Calculated properties

Q: What does PET-MAD-S 1.6 (machine-learned potential) give for Pb incorporated on the In sublattice (Pb_{In}) (next to 1 P and 3 Sb) in ordered InP₀.₅Sb₀.₅ (space group #160) (1-in-14 replacement)?
A: The substitutional energy is 0.96 eV.

Task: estimate the DFT-PBEsol result for Ge incorporated on the P sublattice (Ge_{P}) in 3C-gallium phosphide (1-in-16 replacement).
Answer: substitutional energy 1.54 eV

Task: estimate the DFT-r2SCAN result for C incorporated on the N sublattice (C_{N}) (site 7 of 8) in ordered Ge₀.₅Si₂.₅N₄ (space group #6) (1-in-16 replacement).
Answer: substitutional energy 3.47 eV

Q: What does PET-OMAD-S (machine-learned potential) give for As substituting for Si (next to 3 C) in Si3C (space group R3m) (1 in 21)?
A: The substitutional energy is 1.70 eV.

Q: What does DFT-PBE give for N incorporated on the C sublattice (N_{C}) in Si₄C₃Ge (space group #215) (1-in-12 replacement)?
A: The substitutional energy is -0.83 eV.

Q: What does DFT-PBEsol give for Ga substituting for Ge in Ge2SiN4 (space group I-42d) (1 in 8)?
A: The substitutional energy is 0.66 eV.

Task: estimate the PBE+D3(BJ) result for S incorporated on the F sublattice (S_{F}) in wurtzite lithium fluoride (1-in-18 replacement) (remark: doubtful: it includes the strain energy of another functional's geometry).
Answer: substitutional energy 6.20 eV

Q: What does PET-OMAD-S (machine-learned potential) give for In incorporated on the Si sublattice (In_{Si}) (site 4 of 9) in ordered Ge₀.₅Si₄.₅C (space group #8) (1-in-18 replacement)?
A: The substitutional energy is 1.54 eV.

Q: What does DFT-PBEsol give for Bi substituting for Sn in SnSi3 (space group P21/m) (1 in 8)?
A: The substitutional energy is 0.81 eV.

Task: estimate the MACE-MPA-0 (machine-learned potential) result for O incorporated on the N sublattice (O_{N}) (next to 6 Nb) in ordered Ta₀.₂₅Nb₀.₇₅N (space group #8) (1-in-12 replacement).
Answer: substitutional energy -0.62 eV

Task: estimate the PET-OMat-S (machine-learned potential) result for Se substituting for P in zinc-blende BP (space group F-43m) (1 in 27).
Answer: substitutional energy 1.70 eV

Task: estimate the DFT-PBEsol result for Nb substituting for Ti (site 3 of 3) in Be4HfTi3Si4 (space group P2/m) (1 in 6).
Answer: substitutional energy 0.26 eV

Q: What does DFT-PBEsol give for Se substituting for O in NbO (space group Pm-3m) (1 in 12)?
A: The substitutional energy is 6.05 eV.

Q: What does LAK give for Rb substituting for K in KNaTiF6 (space group F-43m) (1 in 4) (remark: doubtful: it includes the strain energy of another functional's geometry)?
A: The substitutional energy is -0.06 eV.

Q: What does DFT-PBEsol give for Sc incorporated on the Sn sublattice (Sc_{Sn}) in SnOS (space group #198) (1-in-8 replacement)?
A: The substitutional energy is -3.55 eV.

Q: What does DFT-PBEsol give for Si incorporated on the Ge sublattice (Si_{Ge}) (next to 3 Ge and 1 Sn) in SnGe₂C (space group #160) (1-in-14 replacement)?
A: The substitutional energy is -0.01 eV.

Q: What does DFT-PBEsol give for Se substituting for N in willemite-II Si3N4 (space group I-43d) (1 in 16) (remark: doubtful: it includes the strain energy of another functional's geometry)?
A: The substitutional energy is 6.54 eV.

Task: estimate the TPSS result for Si incorporated on the Sn sublattice (Si_{Sn}) in SrAlSnH (space group #156) (1-in-9 replacement) (remark: doubtful: it includes the strain energy of another functional's geometry).
Answer: substitutional energy 0.10 eV

Task: estimate the rev-vdW-DF2 result for Bi incorporated on the Te sublattice (Bi_{Te}) in Pb₃SSeTe (space group #156) (1-in-4 replacement).
Answer: substitutional energy 1.74 eV

Task: estimate the vdW-DF-cx result for As incorporated on the Si sublattice (As_{Si}) (5-fold site) in LaIrSi₃ (space group #107) (1-in-15 replacement) (remark: doubtful: it includes the strain energy of another functional's geometry).
Answer: substitutional energy 0.12 eV

Q: What does PET-MAD-S 1.6 (machine-learned potential) give for In incorporated on the Ge sublattice (In_{Ge}) (4-fold site) in CaBe₂Ge₂ (space group #67) (1-in-12 replacement)?
A: The substitutional energy is 0.47 eV.

Task: estimate the DFT-PBEsol result for Ga incorporated on the Al sublattice (Ga_{Al}) in AlBSb₂ (space group #160) (1-in-7 replacement).
Answer: substitutional energy -0.15 eV

Q: What does SevenNet-0 (machine-learned potential) give for Cl substituting for O (site 3 of 6) in La3YO6 (space group P3m1) (1 in 18)?
A: The substitutional energy is 2.03 eV.

Q: What does DFT-PBE give for Bi incorporated on the Se sublattice (Bi_{Se}) in BaMgSe₂ (space group #166) (1-in-14 replacement)?
A: The substitutional energy is 3.06 eV.